{"compound": "ordered WSe₁.₅Te₀.₅", "space_group": "Pmn2₁, orthorhombic", "method": "optB88-vdW", "remark": "doubtful: it includes the strain energy of another functional's geometry", "formation energy [eV per atom]": -0.4}
{"compound": "TiPd₂Zn", "space_group": "P4/mmm, tetragonal", "system": "+2% (001) biaxial strain", "method": "PET-OMAD-S (machine-learned potential)", "volume [Å³ per atom]": 15}
{"compound": "Zr2TiVC4", "space_group": "Pmmm", "system": "+2% uniaxial strain along [100]", "method": "SevenNet-l3i5 (machine-learned potential)", "energy relative to the unstrained cell [meV/atom]": 5.337, "uniaxial stress, positive in tension [GPa]": 7.373}
{"compound": "NiCu₄Al₂", "space_group": "R3m, rhombohedral", "system": "+0.75% (0001) biaxial strain", "method": "EAM (force field)", "remark": "doubtful: it relaxed to a cell whose proportions differ from the given one's by over 8%", "volume [Å³ per atom]": 13}
{"compound": "NbMoTe4", "system": "sheet", "method": "PET-OMAD-S (machine-learned potential)", "formation energy [eV per atom]": -0.3}
{"compound": "Ta3VO10", "space_group": "Pm", "method": "PBEsol", "electron effective mass [electron masses]": 0.76}
{"compound": "BeZnSe₂", "space_group": "P3m1, trigonal", "system": "[0001]–[11-20] shear strain: +4.5%", "method": "revPBE", "remark": "doubtful: the cell isn't fully relaxed; without LO-TO splitting", "highest zone-center phonon [cm⁻¹]": 728}
{"compound": "ilmenite-type ZnSnO₃", "method": "PBE", "remark": "doubtful", "hole mass (harmonic mean over directions) [m_e]": 2.530}